Computed values

| Formula | Space group | System | Method | Remark | Result |
|---|---|---|---|---|---|
| C1 Cr1 N2 Nb2 | Immm | +1.5% (010) biaxial strain | PET-OMat-S (machine-learned potential) | - | atomic volume 10.8 Å^3/atom |
| Al1 C1 La1 O1 | R-3m | - | SevenNet-l3i5+D3(BJ) (machine-learned potential) | - | ΔHf -1.52 eV per atom |
| Cs2 P2 Sn1 | Ibam | - | HSE06 | without LO-TO splitting | ω_max(Γ) 333 cm^-1 |
| Ag1 Co1 Te4 | P2/m | at 1 GPa | BEEF-vdW | - | atomic volume 25.8 Å^3/atom |